Relaxed structures from a DFT study of interstitial O at the threading edge (a-type) dislocation in GaN (P63mc)

They can include metastable forms and reference structures, such as a clean host or a free molecule. Learned potentials proposed many of the starting structures, and made any amorphous part.

The defect in the perfect supercell (Ga336N336O, charge +1, net moment 1 μB), relaxed in r2SCAN:
673
Lattice="17.5099 -19.2996 0 20.6935 19.2996 0 0 0 10.3674" pbc="T T T"
Ga 15.897 -14.679 0.001
Ga 33.401 -0.927 0.004
Ga 36.572 -0.941 0.012
Ga 31.802 1.841 0.001
Ga 34.937 1.841 0.008
Ga 3.48 2.009 0.032
Ga 33.412 4.604 0.002
Ga 19.087 12.837 0.001
Ga 22.285 12.85 0.002
Ga 17.489 15.606 0.004
Ga 20.655 15.552 0.008
Ga 23.888 15.593 0.001
Ga 17.263 -17.38 0.112
Ga 1.539 -1.172 0.112
N 19.096 -14.703 1.943
N 22.3 -14.694 1.935
N 11.14 -11.946 1.95
N 17.509 -11.947 1.949
N 20.696 -11.946 1.942
N 23.886 -11.939 1.941
N 9.55 -9.189 1.948
N 12.733 -9.189 1.947
N 15.918 -9.19 1.947
N 19.102 -9.19 1.945
N 22.287 -9.188 1.943
N 25.474 -9.185 1.943
N 7.959 -6.433 1.948
N 11.142 -6.433 1.946
N 14.326 -6.434 1.945
N 17.51 -6.434 1.945
N 20.693 -6.433 1.944
N 23.877 -6.432 1.944
N 27.061 -6.431 1.945
N 30.243 -6.433 1.948
N 6.367 -3.677 1.949
N 9.552 -3.676 1.945
N 12.736 -3.677 1.944
N 15.919 -3.677 1.944
N 19.101 -3.677 1.944
N 22.284 -3.676 1.944
N 25.467 -3.675 1.946
N 28.649 -3.675 1.948
N 4.774 -0.924 1.943
N 7.962 -0.918 1.943
N 11.146 -0.919 1.943
N 14.329 -0.92 1.943
N 17.511 -0.92 1.944
N 20.693 -0.919 1.944
N 23.874 -0.918 1.946
N 27.056 -0.918 1.948
N 3.184 1.838 1.919
N 6.384 1.845 1.935
N 9.563 1.841 1.941
N 12.743 1.838 1.942
N 15.922 1.838 1.943
N 19.103 1.838 1.944
N 22.284 1.838 1.945
N 25.465 1.839 1.947
N 28.644 1.84 1.95
N 7.972 4.601 1.939
N 11.152 4.598 1.942
N 14.332 4.595 1.943
N 17.513 4.594 1.945
N 20.694 4.595 1.946
N 23.876 4.596 1.947
N 27.057 4.597 1.948
N 15.92 7.35 1.945
N 19.103 7.35 1.947
N 9.559 7.357 1.942
N 12.74 7.353 1.944
N 22.285 7.351 1.948
N 25.468 7.353 1.948
N 28.65 7.354 1.949
N 11.146 10.111 1.944
N 14.328 10.108 1.946
N 17.509 10.103 1.949
N 20.693 10.105 1.95
N 23.877 10.108 1.95
N 27.06 10.109 1.948
N 17.458 -17.444 2.028
N 15.909 -14.699 1.953
N 14.322 -11.945 1.95
N 31.831 -3.678 1.952
N 1.581 -0.971 2.028
N 30.237 -0.918 1.951
N 33.417 -0.92 1.958
N 36.599 -0.925 1.964
N 31.821 1.84 1.954
N 34.995 1.839 1.961
N 30.239 4.597 1.95
N 33.421 4.597 1.954
N 15.915 12.862 1.95
N 19.096 12.854 1.954
N 22.284 12.861 1.954
N 25.469 12.863 1.95
N 17.503 15.617 1.957
N 20.681 15.603 1.961
N 23.877 15.614 1.953
Ga 14.313 -15.619 2.597
Ga 17.499 -15.59 2.614
Ga 20.699 -15.59 2.571
Ga 12.728 -12.862 2.591
Ga 15.911 -12.855 2.592
Ga 19.103 -12.854 2.584
Ga 22.296 -12.848 2.582
Ga 11.141 -10.107 2.587
Ga 14.324 -10.104 2.587
Ga 17.51 -10.103 2.586
Ga 20.696 -10.101 2.582
Ga 23.883 -10.098 2.582
Ga 27.065 -10.104 2.582
Ga 9.552 -7.352 2.586
Ga 12.735 -7.351 2.585
Ga 28.651 -7.351 2.585
Ga 15.919 -7.35 2.584
Ga 19.102 -7.349 2.583
Ga 22.286 -7.347 2.582
Ga 25.47 -7.347 2.583
Ga 4.782 -4.606 2.592
Ga 7.964 -4.598 2.586
Ga 11.146 -4.596 2.584
Ga 14.329 -4.595 2.583
Ga 17.511 -4.594 2.583
Ga 20.693 -4.593 2.583
Ga 23.875 -4.593 2.583
Ga 27.057 -4.593 2.585
Ga 30.237 -4.597 2.588
Ga 3.207 -1.864 2.615
Ga 6.379 -1.842 2.585
Ga 9.56 -1.84 2.582
Ga 12.74 -1.839 2.582
Ga 15.921 -1.839 2.583
Ga 19.102 -1.838 2.583
Ga 22.283 -1.838 2.584
Ga 25.464 -1.837 2.585
Ga 28.644 -1.839 2.588
Ga 31.821 -1.842 2.592
Ga 34.997 -1.85 2.599
Ga 1.572 0.908 2.562
Ga 4.807 0.907 2.571
Ga 7.98 0.919 2.582
Ga 11.156 0.918 2.582
Ga 14.334 0.918 2.582
Ga 17.514 0.918 2.583
Ga 20.694 0.918 2.584
Ga 23.873 0.919 2.585
Ga 27.052 0.919 2.587
Ga 30.229 0.918 2.591
Ga 33.4 0.916 2.6
Ga 36.559 0.902 2.626
Ga 6.385 3.686 2.578
Ga 9.565 3.68 2.58
Ga 12.744 3.676 2.582
Ga 15.923 3.675 2.583
Ga 19.104 3.675 2.584
Ga 22.285 3.675 2.585
Ga 25.465 3.676 2.586
Ga 28.645 3.677 2.588
Ga 31.825 3.679 2.592
Ga 7.97 6.442 2.58
Ga 11.15 6.436 2.582
Ga 14.33 6.432 2.583
Ga 17.512 6.43 2.585
Ga 20.694 6.43 2.586
Ga 23.876 6.432 2.587
Ga 27.058 6.433 2.587
Ga 30.24 6.435 2.588
Ga 12.736 9.19 2.584
Ga 15.917 9.185 2.586
Ga 19.101 9.184 2.587
Ga 22.285 9.186 2.588
Ga 25.469 9.188 2.588
Ga 28.652 9.19 2.587
Ga 14.322 11.943 2.587
Ga 17.502 11.936 2.591
Ga 20.69 11.938 2.592
Ga 23.878 11.941 2.591
Ga 27.063 11.943 2.588
Ga 15.906 14.696 2.592
Ga 19.085 14.684 2.6
Ga 22.282 14.692 2.597
Ga 20.652 17.426 2.626
N 20.704 -15.595 4.509
N 12.733 -12.865 4.543
N 15.916 -12.864 4.545
N 19.104 -12.863 4.538
N 22.293 -12.853 4.532
N 11.142 -10.108 4.54
N 14.326 -10.108 4.54
N 17.51 -10.109 4.538
N 20.695 -10.106 4.535
N 23.881 -10.101 4.534
N 27.063 -10.106 4.535
N 9.551 -7.352 4.539
N 12.735 -7.352 4.538
N 15.918 -7.353 4.537
N 19.102 -7.351 4.536
N 28.651 -7.351 4.537
N 22.285 -7.35 4.535
N 25.469 -7.348 4.536
N 4.777 -4.597 4.545
N 7.96 -4.595 4.539
N 11.144 -4.595 4.537
N 14.328 -4.596 4.536
N 17.51 -4.596 4.536
N 20.693 -4.595 4.536
N 23.876 -4.594 4.536
N 27.058 -4.593 4.538
N 30.24 -4.596 4.541
N 6.372 -1.837 4.539
N 9.556 -1.839 4.535
N 12.738 -1.839 4.535
N 15.92 -1.839 4.535
N 19.102 -1.839 4.536
N 22.284 -1.838 4.537
N 25.466 -1.838 4.538
N 28.647 -1.838 4.541
N 31.828 -1.84 4.545
N 1.599 0.924 4.538
N 4.805 0.914 4.509
N 7.975 0.919 4.532
N 11.153 0.918 4.534
N 14.332 0.917 4.535
N 17.513 0.918 4.535
N 20.694 0.918 4.537
N 23.875 0.919 4.538
N 27.056 0.919 4.54
N 30.236 0.919 4.543
N 6.378 3.682 4.528
N 9.56 3.678 4.532
N 12.741 3.676 4.534
N 15.922 3.675 4.535
N 19.104 3.675 4.537
N 22.285 3.676 4.538
N 25.467 3.677 4.539
N 28.649 3.677 4.541
N 31.832 3.677 4.545
N 7.966 6.439 4.532
N 11.148 6.435 4.534
N 14.329 6.432 4.536
N 17.512 6.432 4.537
N 20.694 6.433 4.539
N 23.877 6.433 4.539
N 27.06 6.434 4.54
N 30.243 6.434 4.542
N 12.735 9.191 4.537
N 15.917 9.188 4.539
N 19.102 9.188 4.54
N 22.285 9.19 4.541
N 25.469 9.191 4.541
N 28.652 9.191 4.54
N 14.323 11.946 4.54
N 17.505 11.942 4.543
N 20.692 11.945 4.544
N 23.877 11.947 4.544
N 27.062 11.947 4.541
N 15.911 14.701 4.545
N 14.324 -15.623 4.55
N 17.508 -15.606 4.556
N 3.198 -1.847 4.557
N 35.01 -1.843 4.552
N 33.416 0.917 4.551
N 36.588 0.909 4.566
N 19.094 14.697 4.551
N 22.285 14.704 4.55
N 20.672 17.448 4.566
Ga 17.481 -17.448 5.141
Ga 1.588 -0.95 5.141
Ga 3.235 1.868 5.09
Ga 15.906 -14.693 5.193
Ga 19.107 -14.692 5.18
Ga 22.306 -14.685 5.164
Ga 11.138 -11.945 5.18
Ga 14.321 -11.942 5.181
Ga 17.509 -11.941 5.178
Ga 20.698 -11.938 5.173
Ga 23.89 -11.934 5.171
Ga 9.55 -9.19 5.178
Ga 12.733 -9.188 5.178
Ga 15.918 -9.187 5.177
Ga 19.102 -9.185 5.175
Ga 22.288 -9.184 5.174
Ga 25.474 -9.183 5.173
Ga 7.961 -6.435 5.178
Ga 11.144 -6.433 5.177
Ga 14.327 -6.432 5.176
Ga 17.51 -6.431 5.175
Ga 20.694 -6.43 5.175
Ga 23.877 -6.43 5.175
Ga 27.061 -6.43 5.176
Ga 30.242 -6.434 5.178
Ga 6.372 -3.679 5.179
Ga 9.556 -3.678 5.176
Ga 12.738 -3.677 5.175
Ga 15.92 -3.676 5.175
Ga 19.102 -3.675 5.175
Ga 22.284 -3.675 5.175
Ga 25.466 -3.674 5.176
Ga 28.648 -3.676 5.179
Ga 31.828 -3.679 5.182
Ga 4.789 -0.92 5.18
Ga 7.97 -0.92 5.174
Ga 11.151 -0.92 5.173
Ga 14.331 -0.92 5.174
Ga 17.512 -0.919 5.174
Ga 20.693 -0.919 5.175
Ga 23.874 -0.918 5.176
Ga 27.055 -0.918 5.178
Ga 30.234 -0.919 5.182
Ga 33.413 -0.923 5.188
Ga 36.591 -0.93 5.205
Ga 6.395 1.846 5.164
Ga 9.569 1.842 5.17
Ga 12.745 1.839 5.173
Ga 15.924 1.837 5.174
Ga 19.104 1.837 5.175
Ga 22.284 1.838 5.176
Ga 25.464 1.839 5.178
Ga 28.643 1.839 5.18
Ga 31.82 1.84 5.184
Ga 34.995 1.842 5.196
Ga 7.976 4.604 5.169
Ga 11.154 4.599 5.172
Ga 14.333 4.595 5.174
Ga 17.513 4.594 5.175
Ga 20.694 4.594 5.177
Ga 23.875 4.595 5.178
Ga 27.056 4.596 5.179
Ga 30.237 4.598 5.181
Ga 33.419 4.599 5.184
Ga 15.921 7.349 5.176
Ga 19.103 7.349 5.178
Ga 22.285 7.35 5.178
Ga 9.56 7.358 5.173
Ga 12.74 7.353 5.174
Ga 25.467 7.351 5.179
Ga 28.65 7.353 5.179
Ga 11.146 10.112 5.175
Ga 14.327 10.107 5.177
Ga 17.508 10.102 5.179
Ga 20.693 10.103 5.181
Ga 23.877 10.105 5.18
Ga 27.061 10.107 5.179
Ga 15.913 12.861 5.181
Ga 19.096 12.854 5.184
Ga 22.284 12.858 5.184
Ga 25.471 12.86 5.181
Ga 17.499 15.614 5.188
Ga 20.685 15.602 5.196
Ga 23.881 15.609 5.194
N 3.266 1.886 7.028
N 17.5 -17.462 7.118
N 15.92 -14.709 7.147
N 19.108 -14.709 7.137
N 22.309 -14.685 7.117
N 11.141 -11.946 7.133
N 14.326 -11.948 7.134
N 17.512 -11.949 7.132
N 20.696 -11.945 7.127
N 23.89 -11.935 7.122
N 9.55 -9.189 7.132
N 12.734 -9.191 7.131
N 15.918 -9.192 7.13
N 19.102 -9.19 7.128
N 22.287 -9.188 7.127
N 25.475 -9.184 7.126
N 7.958 -6.432 7.132
N 11.143 -6.434 7.13
N 14.327 -6.434 7.129
N 17.51 -6.434 7.128
N 20.693 -6.433 7.128
N 23.877 -6.431 7.128
N 27.062 -6.43 7.128
N 30.244 -6.433 7.131
N 6.367 -3.673 7.132
N 9.552 -3.676 7.129
N 12.736 -3.677 7.128
N 15.919 -3.677 7.128
N 19.101 -3.677 7.128
N 22.284 -3.676 7.128
N 25.467 -3.675 7.129
N 28.65 -3.675 7.131
N 31.832 -3.677 7.135
N 1.586 -0.926 7.118
N 4.775 -0.911 7.137
N 7.963 -0.918 7.127
N 11.147 -0.919 7.127
N 14.329 -0.92 7.127
N 17.511 -0.92 7.127
N 20.693 -0.919 7.128
N 23.875 -0.918 7.129
N 27.057 -0.918 7.131
N 30.238 -0.918 7.135
N 33.42 -0.92 7.14
N 6.397 1.848 7.117
N 9.569 1.842 7.122
N 12.745 1.839 7.125
N 15.923 1.838 7.127
N 19.103 1.838 7.128
N 22.284 1.839 7.129
N 25.465 1.839 7.13
N 28.646 1.84 7.133
N 31.827 1.84 7.136
N 35.011 1.839 7.146
N 7.976 4.604 7.122
N 11.154 4.599 7.125
N 14.333 4.595 7.127
N 17.513 4.595 7.128
N 20.695 4.595 7.129
N 23.876 4.596 7.13
N 27.058 4.597 7.132
N 30.24 4.597 7.134
N 33.425 4.596 7.138
N 9.56 7.358 7.125
N 12.74 7.354 7.127
N 15.921 7.351 7.129
N 19.103 7.351 7.13
N 22.286 7.352 7.131
N 25.468 7.353 7.132
N 28.651 7.354 7.132
N 11.147 10.112 7.128
N 14.328 10.109 7.13
N 17.51 10.105 7.132
N 20.694 10.107 7.133
N 23.877 10.109 7.133
N 27.06 10.11 7.132
N 15.916 12.863 7.134
N 19.099 12.859 7.136
N 22.284 12.865 7.138
N 25.468 12.867 7.135
N 17.504 15.62 7.14
N 20.689 15.617 7.146
N 23.874 15.628 7.147
N 36.604 -0.923 7.157
Ga 1.651 0.954 7.406
Ga 20.722 -15.595 7.743
Ga 4.814 0.93 7.743
Ga 14.316 -15.621 7.781
Ga 17.514 -15.624 7.774
Ga 12.73 -12.863 7.773
Ga 15.917 -12.86 7.771
Ga 19.106 -12.857 7.769
Ga 22.301 -12.843 7.757
Ga 11.141 -10.107 7.771
Ga 14.325 -10.106 7.77
Ga 17.511 -10.105 7.769
Ga 20.696 -10.101 7.766
Ga 23.884 -10.096 7.764
Ga 27.066 -10.103 7.765
Ga 9.552 -7.352 7.769
Ga 12.735 -7.351 7.769
Ga 15.919 -7.351 7.768
Ga 28.652 -7.35 7.768
Ga 19.102 -7.349 7.767
Ga 22.286 -7.347 7.766
Ga 25.47 -7.346 7.766
Ga 4.78 -4.599 7.772
Ga 7.963 -4.596 7.769
Ga 11.146 -4.596 7.768
Ga 14.329 -4.596 7.767
Ga 17.511 -4.594 7.767
Ga 20.693 -4.593 7.766
Ga 23.875 -4.593 7.767
Ga 27.057 -4.593 7.769
Ga 30.238 -4.597 7.771
Ga 3.184 -1.834 7.774
Ga 6.377 -1.839 7.769
Ga 9.56 -1.84 7.766
Ga 12.741 -1.84 7.766
Ga 15.922 -1.839 7.766
Ga 19.103 -1.838 7.766
Ga 22.284 -1.837 7.767
Ga 25.464 -1.837 7.769
Ga 28.644 -1.838 7.771
Ga 31.823 -1.842 7.775
Ga 35.001 -1.848 7.784
Ga 7.988 0.92 7.757
Ga 11.159 0.918 7.763
Ga 14.335 0.918 7.765
Ga 17.514 0.918 7.766
Ga 20.694 0.918 7.767
Ga 23.874 0.919 7.769
Ga 27.053 0.919 7.77
Ga 30.231 0.919 7.773
Ga 33.408 0.917 7.776
Ga 36.594 0.913 7.781
Ga 6.391 3.689 7.756
Ga 9.568 3.681 7.762
Ga 12.745 3.676 7.765
Ga 15.924 3.675 7.766
Ga 19.104 3.675 7.767
Ga 22.285 3.675 7.769
Ga 25.466 3.676 7.77
Ga 28.646 3.677 7.772
Ga 31.827 3.678 7.775
Ga 7.972 6.444 7.762
Ga 11.151 6.437 7.764
Ga 14.331 6.432 7.766
Ga 17.512 6.431 7.768
Ga 20.694 6.431 7.769
Ga 23.876 6.432 7.77
Ga 27.058 6.434 7.771
Ga 30.24 6.435 7.772
Ga 12.737 9.191 7.767
Ga 15.917 9.186 7.769
Ga 19.101 9.185 7.771
Ga 22.285 9.187 7.771
Ga 25.469 9.188 7.771
Ga 28.652 9.191 7.771
Ga 14.322 11.944 7.771
Ga 17.504 11.938 7.772
Ga 20.691 11.94 7.774
Ga 23.878 11.943 7.773
Ga 27.062 11.946 7.771
Ga 15.908 14.698 7.775
Ga 19.089 14.691 7.776
Ga 22.282 14.696 7.781
Ga 20.679 17.45 7.781
O 2.103 1.214 9.275
N 14.316 -15.622 9.736
N 17.505 -15.632 9.735
N 20.75 -15.544 9.707
N 12.732 -12.863 9.726
N 15.917 -12.859 9.725
N 19.103 -12.868 9.722
N 22.305 -12.823 9.71
N 11.142 -10.107 9.724
N 14.326 -10.107 9.723
N 17.511 -10.109 9.722
N 20.694 -10.104 9.719
N 23.885 -10.091 9.716
N 27.064 -10.103 9.718
N 9.551 -7.351 9.723
N 12.735 -7.352 9.722
N 15.919 -7.353 9.721
N 19.101 -7.351 9.72
N 28.651 -7.351 9.721
N 22.285 -7.348 9.719
N 25.47 -7.345 9.719
N 4.781 -4.599 9.725
N 7.96 -4.594 9.723
N 11.145 -4.596 9.72
N 14.328 -4.597 9.72
N 17.51 -4.596 9.72
N 20.693 -4.594 9.719
N 23.875 -4.593 9.72
N 27.057 -4.593 9.721
N 30.236 -4.597 9.724
N 34.993 -1.852 9.736
N 3.174 -1.837 9.735
N 6.366 -1.836 9.723
N 9.557 -1.841 9.719
N 12.739 -1.841 9.719
N 15.921 -1.84 9.719
N 19.102 -1.839 9.719
N 22.284 -1.838 9.72
N 25.464 -1.838 9.722
N 28.644 -1.839 9.724
N 31.82 -1.844 9.728
N 4.872 0.928 9.707
N 8.007 0.914 9.71
N 11.163 0.916 9.716
N 14.336 0.917 9.718
N 17.514 0.917 9.719
N 20.694 0.918 9.72
N 23.874 0.919 9.721
N 27.052 0.919 9.723
N 30.225 0.917 9.726
N 33.382 0.911 9.728
N 36.513 0.905 9.737
N 6.393 3.691 9.712
N 9.567 3.679 9.716
N 12.743 3.675 9.718
N 15.923 3.674 9.719
N 19.104 3.675 9.72
N 22.285 3.676 9.721
N 25.467 3.677 9.723
N 28.648 3.677 9.725
N 31.828 3.678 9.728
N 7.97 6.445 9.716
N 11.149 6.436 9.717
N 14.329 6.431 9.719
N 17.512 6.431 9.721
N 20.695 6.432 9.722
N 23.877 6.433 9.723
N 27.06 6.434 9.724
N 30.242 6.435 9.725
N 12.735 9.19 9.72
N 15.915 9.185 9.722
N 19.101 9.187 9.724
N 22.286 9.188 9.724
N 25.469 9.19 9.724
N 28.652 9.191 9.724
N 14.321 11.944 9.723
N 17.498 11.933 9.725
N 20.691 11.941 9.728
N 23.878 11.945 9.727
N 27.062 11.947 9.724
N 15.904 14.696 9.728
N 19.071 14.671 9.728
N 22.281 14.696 9.736
N 20.632 17.385 9.737
N 1.153 0.666 10.066
Ga 19.108 -14.699 10.362
Ga 22.346 -14.632 10.352
Ga 11.137 -11.943 10.364
Ga 14.319 -11.939 10.365
Ga 17.511 -11.94 10.363
Ga 20.697 -11.935 10.357
Ga 23.9 -11.918 10.356
Ga 9.549 -9.189 10.362
Ga 12.732 -9.187 10.362
Ga 15.918 -9.187 10.361
Ga 19.102 -9.184 10.359
Ga 22.288 -9.182 10.357
Ga 25.477 -9.178 10.358
Ga 7.961 -6.435 10.362
Ga 11.144 -6.433 10.36
Ga 14.327 -6.433 10.36
Ga 17.51 -6.431 10.359
Ga 20.693 -6.429 10.358
Ga 23.877 -6.429 10.358
Ga 27.061 -6.429 10.36
Ga 30.241 -6.435 10.362
Ga 6.374 -3.678 10.364
Ga 9.557 -3.679 10.36
Ga 12.738 -3.677 10.359
Ga 15.92 -3.676 10.358
Ga 19.102 -3.675 10.358
Ga 22.284 -3.674 10.359
Ga 25.465 -3.674 10.36
Ga 28.646 -3.676 10.362
Ga 31.823 -3.682 10.366
Ga 4.783 -0.916 10.362
Ga 7.972 -0.922 10.357
Ga 11.152 -0.921 10.357
Ga 14.332 -0.92 10.357
Ga 17.512 -0.92 10.358
Ga 20.693 -0.919 10.359
Ga 23.873 -0.918 10.36
Ga 27.052 -0.918 10.362
Ga 30.229 -0.92 10.365
Ga 9.588 1.842 10.356
Ga 12.752 1.838 10.357
Ga 15.926 1.837 10.358
Ga 19.104 1.837 10.359
Ga 22.283 1.838 10.36
Ga 25.462 1.839 10.361
Ga 28.637 1.84 10.364
Ga 6.46 1.854 10.352
Ga 7.989 4.612 10.354
Ga 11.159 4.6 10.356
Ga 14.335 4.595 10.358
Ga 17.514 4.593 10.359
Ga 20.694 4.593 10.36
Ga 23.875 4.595 10.361
Ga 27.055 4.596 10.363
Ga 30.234 4.599 10.365
Ga 15.92 7.348 10.36
Ga 19.103 7.347 10.361
Ga 22.285 7.349 10.362
Ga 9.564 7.362 10.356
Ga 12.741 7.354 10.358
Ga 25.467 7.351 10.362
Ga 28.649 7.353 10.363
Ga 11.147 10.113 10.359
Ga 14.326 10.106 10.361
Ga 17.505 10.097 10.363
Ga 20.693 10.1 10.364
Ga 23.878 10.103 10.364
Ga 27.061 10.107 10.363
Ga 15.91 12.857 10.365
Ga 25.472 12.857 10.365
